## Hf2Pd3P3 (Pnma)
r²SCAN results
rigidity modulus: 38 GPa
Young modulus: 106 GPa

## As4 Ge1 O12 (Pbcn)
r²SCAN results
rigidity modulus: 50 GPa
Young modulus: 119 GPa